First-principles data

Formula, Symmetry, Case, Method, Remark, Result
monoclinic HfO2, -, "C_O, O site surrounded by 3 Hf atoms averaging 2.08 Å away, m_tot(q = +6) = 0 μB, m_tot(q = +5) = 1 μB", HSE06, it has rearranged away from the named sites; one charge is never the lowest (negative U); an unsure charge correction; such values missed their lab check, "relaxation energy (charge +6, from the geometry of charge +5) 2.18 eV; Huang Rhys factor (charge +6, from the geometry of charge +5) 54; effective phonon energy (charge +6, along the +6/+5 configuration coordinate) 38 meV; relaxation energy (charge +5, from the geometry of charge +6) 1.65 eV; Huang Rhys factor (charge +5, from the geometry of charge +6) 37; effective phonon energy (charge +5, along the +6/+5 configuration coordinate) 40 meV"
beta-Si3N4, No. 176, "Ti_i, N↑ − N↓ equivalent to 2 μB at q = 0 and 1 μB at q = -1, higher-lying local minimum at q = 0", r2SCAN, one charge is never the lowest (negative U); such values missed their lab check, "relaxation energy (charge 0, from the geometry of charge -1) 0.99 eV; Huang Rhys factor (charge 0, from the geometry of charge -1) 26; effective phonon energy (charge 0, along the 0/-1 configuration coordinate) 32 meV; relaxation energy (charge -1, from the geometry of charge 0) 0.80 eV; Huang Rhys factor (charge -1, from the geometry of charge 0) 20; effective phonon energy (charge -1, along the 0/-1 configuration coordinate) 32 meV"
α-quartz SiO2, P3221, "interstitial Li, net spin 1 μB at charge 0 and 0 μB at charge -1", r2SCAN, one charge is never the lowest (negative U); such values missed their lab check, "relaxation energy (charge 0, from the geometry of charge -1) 2.13 eV"